Simulation summary

[r²SCAN] ZnNb6Te8 (P-3, no. 147): L* = 72, color coordinate a* = 4, color parameter b* = 2, CIE 1976 a,b chroma = 4
[r²SCAN] LaMg3Pt (P21/m): formation energy per atom = -0.55 eV per atom
[r²SCAN] Na4PaO5 (I4/m): R at λ = 450 nm = 12 %, R at λ = 550 nm = 14 %, R at λ = 633 nm = 13 %, R at λ = 650 nm = 13 %
[r2SCAN+rVV10 shifted to the HSE06 gap] Rb2Sc2NpS6 (C2/m, no. 12): photon energy at which the direct absorption coefficient reaches 1 μm⁻¹ = 3.18 eV, calculated absorption onset relative to the band gap = 0.26 eV, photon energy at which the direct absorption coefficient reaches 10 μm⁻¹ = 3.78 eV, linear absorption coefficient (direct transitions, 589 nm) = 0.00 per μm, ideal solar cell efficiency η (thickness L = 0.5 μm, direct absorption) = 2.5 %
[r2SCAN+U] TlPb2PuCl8 (P2/m, no. 10): net magnetization = 0.15 T
[r2SCAN+rVV10] NH4N2SO2F5 (P21/m): Bader volume averaged over N sites = 11.1 Å³, Bader volume averaged over H sites = 2.5 Å³, Bader volume averaged over S sites = 3.5 Å³, Bader volume averaged over O sites = 13.9 Å³, Bader volume averaged over F sites = 13.9 Å³
[r²SCAN] MgIrCuAl (F-43m, no. 216): DOS at the Fermi level = 0.33 per eV per atom
[r²SCAN] YPd3Zn2 (P63/mmc, no. 194) (remark: metallic, and in good metals electrons carry most of the heat): K/G = 3.45, longitudinal sound velocity = 4.36 km/s, transverse elastic wave velocity vt = 1.99 km/s, mean acoustic wave velocity = 2.24 km/s, Debye temperature = 260 K, lower limit of lattice thermal conductivity = 0.71 W m-1 K-1
[r²SCAN] La2GaSi2 (Immm, no. 71): Drude plasma energy ħΩ_p = 3.61 eV, Fermi-surface rms average of vF = 4.39 ×10⁵ m/s, ρ·λ = 18.5 ×10⁻¹⁶ Ω m², smallest principal plasma frequency = 2.88 eV, highest plasma frequency ωp in any direction = 4.33 eV, ρλ along the most favorable axis = 13.5 ×10⁻¹⁶ Ω m²
[r²SCAN] CaMg3Rh (P21/m, no. 11): electric field gradient Vzz at Ca = 2.82 ×10²¹ V/m², EFG asymmetry (Ca) = 0.53, modulus of the calcium nuclear quadrupole coupling e²Qq/h = 2.78 MHz, highest nuclear quadrupole resonance frequency of calcium = 0.579 MHz, electric field gradient Vzz at Rh = 5.25 ×10²¹ V/m², EFG asymmetry (Rh) = 0.97
[r²SCAN] SrY (P4/nmm): average Sr Bader charge = 0.73 e
[r2SCAN+rVV10] NaCl-type InTe: DOS at the Fermi level = 0.45 per eV per atom